Computed values

At the r²SCAN+rVV10 level, the etch step (*Ge)2(*GeF)GeF + H2O(g) → (*Ge)2(*GeF)Ge(OH) + HF(g) (H2O replacing F) on Ge(100)-(2×1), with one F on each dimer atom (1.28 nm² cell) shows an equilibrium length of the product's new Ge-O bond of 1.77 Å.